Calculated properties

Crystal & Space group & Case & Theory & Remark & Result \\
\hline
α-quartz SiO2 & P3221 & P on Si's site next to interstitial H, net spin 0 μB at charge +2 and 1 μB at charge +1 & DD-r2SCAN & it has rearranged away from the named sites; one charge is never the lowest (negative U); the pair isn't bound at some charges; one vibration describes it poorly; such values missed their lab check & Huang–Rhys factor S for relaxation in charge state +2 from the geometry of charge state +1 72; effective phonon frequency ħΩ for charge state +2 in the +2/+1 configuration coordinate diagram 68 meV; effective phonon frequency ħΩ for charge state +1 in the +2/+1 configuration coordinate diagram 41 meV \\
RuSi & Pm$\bar{3}$m & Ga hopping between interstitial positions & RPBE on r2SCAN geometries & not checked against measurements; sensitive to the numerical settings & migration barrier in all three dimensions 1.27 eV; formation energy of the highest transition state for Ga migration, referenced to bulk Ga 7.43 eV; migration barrier for purely interstitial diffusion, without occupying a host lattice site 1.12 eV \\
amorphous In-Ga-Zn oxide (In:Ga:Zn = 3:2:1) & - & O atom (bonded to 2 In, 1 Ga and 1 Zn; 3.63 Å from the defect) at an O vacancy (charge 0; the missing O was bonded to 1 In, 2 Ga and 1 Zn; nearest metals Ga at 1.8 Å, In at 1.8 Å, Zn at 2.5 Å, Ga at 2.5 Å and Ga at 3.5 Å) & r2SCAN & not checked against measurements; a learned potential made the glass; with the core hole its sign may differ & initial-state O 1s binding energy relative to the average for oxygen in the defect-free film 0.45 eV; initial-state O 1s core-level binding energy shift relative to the same atom in the defect-free structure 0.22 eV \\
CH4 adsorbed on β-Si3N4(0001) with 6.0 Cl and 6.0 NH per nm² & - & coverage 0.67 per nm², intact & HSE06-D3//r2SCAN+rVV10 & not checked against measurements & energy of adsorption, negative when adsorption is favorable -0.13 eV \\
Ru(CH$_3$)F$_4$ adsorbed on the Al/Ru termination of RuAl(110) & - & - & rev-vdW-DF2 & this method missed its lab check; some starts fell apart, so it may be short-lived & formation energy referenced to solid Ru and gas-phase CH$_4$, HF and H$_2$ -0.45 eV \\
single Ru adatom supported on a MoTe$_2$ monolayer sheet & - & - & rev-vdW-DF2 & the same calculation in r2SCAN+rVV10 missed its lab check on metal adatoms; the adatom is metastable, as it's lower once it enters or rearranges the surface & ΔE$_{ads}$ from the free atom (negative = exothermic) -3.014 eV \\
cubic Y$_2$O$_3$ & - & N-Hf pair (N$_\text{O}$–Hf$_\text{Y}$), charge +1, spin 1/2, on the Y site with 6 O at a mean 2.28 Å, about C1 symmetry, nucleus: Y with 5 O at 2.24 to 2.33 Å and 1 N at 2.40 Å, 2.4 Å from the atom with the most spin & HSE06 & - & Voronoi atomic spin population ρ -0.003 electrons; s-orbital spin population in the atom's PAW sphere -0.001 electrons; p-projected spin magnetization within the atom's PAW sphere -0.002 electrons; d contribution to the site's PAW-sphere spin magnetisation -0.004 electrons; f-electron spin density integrated over the atomic PAW sphere 0.002 electrons \\
Ni2Si & Pnma & Cu migration by the vacancy mechanism, on Ni's site, paired with a vacancy of Ni, axes b < a < c & RPBE on r2SCAN geometries & the same calculation in r2SCAN missed its lab check & diffusion activation energy at constant vacancy concentration 0.98 eV \\